First-principles data

Crystal, Space group, System, Method, Remark, Result
RbFeO6I, P312, "(11-20) surface, 7.5 Å film", PBEsol, -, net spin moment 0.37 μB per atom
Mo3S3Br, R-3, "neutral vacant S site (Va_S), vs. pure elements, 28 atoms/cell", PBEsol, -, E_f 3.60 eV
Ir2Zn2B, P4/mbm, -, MS-PBEl, doubtful: it includes the strain energy of another functional's geometry, ΔH_f -0.19 eV/atom
Zn3Sr2O5, -, "(010) thin film, thickness t ≈ 8 Å (ordered-cell indices), Cd substitution at the outermost Zn sites", sX-LDA, -, theoretical VBM–CBM gap 2.45 eV
LaYGa2Al2, P-3m1, "neutral Al vacancy, 24-atom cell", OFR2, -, electronic DOS in a window of about ±0.4 eV centered on the Fermi energy 0.606 states/eV per atom
TaPd, P4/mmm, "(110) surface, 5.9 Å film", r2SCAN+SOC, -, electronic DOS in a window of about ±0.2 eV centered on the Fermi energy 0.729 states/eV per atom
UOSe, P4/nmm, -, HSE06, doubtful, theoretical VBM–CBM gap 0.23 eV
MgCN2, R-3m, "substitutional Na on the Mg site (Na_Mg), 1-in-16 replacement", r2SCAN, doubtful, total spin magnetic moment of the cell 0.496 μ_B; maximum spin magnetic moment on a single atom 0.011 μ_B